DFT results

1. TaBr adsorbate on Al-terminated Al3Ta(110) bearing 2.9 I atoms nm⁻², surface cell area 1.4 nm²: rev-vdW-DF2 (remark: an adsorbed state may be short-lived) shortest bond from adsorbate Ta to surface Ta 2.66 Å, shortest bond from adsorbate Ta to surface Al 2.70 Å, shortest bond from adsorbate Br to surface Al 2.55 Å, Ta-Br bond length within the adsorbate 2.76 Å